## tetragonal SrHfO₃
DFT-PBEsol results
cell volume per atom: 13.4 Å³ per atom

## Cd1 Se2 Te1 in C2/m, #12
r2SCAN+D3(BJ) results
cell volume per atom: 26.0 Å³ per atom